Calculated properties

reaction CHCHCCH(O)CH₂CH₂CC* + O* → CHCHCCH(O)CH₂CHCC* + OH* on the Rh(100) surface
functional: harmonic transition-state theory on r²SCAN+rVV10//rev-vdW-DF2
remark: the same calculation in rev-vdW-DF2 missed its lab check on barriers
log10 of the forward rate constant in s⁻¹ at 200 °C, per site at unit coverages: 0.0
log10 of the forward rate constant in s⁻¹ at 300 °C, per site at unit coverages: 2.2
log10 of the forward rate constant in s⁻¹ at 400 °C, per site at unit coverages: 3.8
log10 of the backward rate constant in site⁻¹ s⁻¹ at 300 °C and unit coverages: 6.7

splitting of CHCHCCHCC* into co-products CCHCC* and C₂H₂* on the (100) face of iridium
functional: harmonic transition-state theory on optB88-vdW//rev-vdW-DF2
remark: the same calculation in rev-vdW-DF2 missed its lab check on barriers
log10(k_1/s⁻¹), forward step, T = 200 °C: -0.2
log10(k_1/s⁻¹), forward step, T = 300 °C: 2.1
log10(k_1/s⁻¹), forward step, T = 400 °C: 3.8
log10 of the backward rate constant in site⁻¹ s⁻¹ at 300 °C and unit coverages: 2.0

the reaction CH3OH* → CH3O* + H* on Mo(321) precovered with 1.8 acac per nm², 1.67 nm² cell, acac: acetylacetonate
functional: harmonic transition-state theory on rev-vdW-DF2
remark: this method missed its lab check on clean surfaces' barriers; the layer has a lower arrangement that the search missed
log10(k_1/s⁻¹), forward step, T = 200 °C: 11.0
log10(k_1/s⁻¹), forward step, T = 300 °C: 11.3
log10(k_1/s⁻¹), forward step, T = 400 °C: 11.6
log10 of the backward rate constant in site⁻¹ s⁻¹ at 300 °C and unit coverages: -5.7

conversion of adsorbed HCOOH to adsorbed COOH plus adsorbed hydrogen on Ru(10-15) covered beforehand by 1.2 DMPD per nm², 1.69 nm² cell, dmpd: 2,4-dimethylpentadienyl
functional: harmonic transition-state theory on optB88-vdW//rev-vdW-DF2
remark: the same calculation in rev-vdW-DF2 missed its lab check on clean surfaces' barriers
log10(k_1/s⁻¹), forward step, T = 200 °C: 10.0
log10(k_1/s⁻¹), forward step, T = 300 °C: 10.6
log10(k_1/s⁻¹), forward step, T = 400 °C: 11.0
log10 of the backward rate constant in site⁻¹ s⁻¹ at 300 °C and unit coverages: 4.7

reaction HF* + O* → OH* + F* on Al/Cu-terminated θ-CuAl2(101)
functional: harmonic transition-state theory on RPBE//rev-vdW-DF2
log10 of the forward rate constant in s⁻¹ at 200 °C, per site at unit coverages: 10.4
log10 of the forward rate constant in s⁻¹ at 300 °C, per site at unit coverages: 10.6
log10 of the forward rate constant in s⁻¹ at 400 °C, per site at unit coverages: 10.7
log10 of the backward rate constant in site⁻¹ s⁻¹ at 300 °C and unit coverages: 1.5

breakdown of Al(CH₃)₂F already adsorbed on Al/Ru-terminated RuAl(110) into Al(CH₃)F* and CH₃*
functional: harmonic transition-state theory on optB88-vdW//rev-vdW-DF2
remark: the same calculation in rev-vdW-DF2 missed its lab check on barriers
log10(k_1/s⁻¹), forward step, T = 200 °C: 12.2
log10(k_1/s⁻¹), forward step, T = 300 °C: 12.2
log10(k_1/s⁻¹), forward step, T = 400 °C: 12.3
log10 of the backward rate constant in site⁻¹ s⁻¹ at 300 °C and unit coverages: 12.0
log10 of the reaction probability per gas-surface collision at 300 °C: 0.0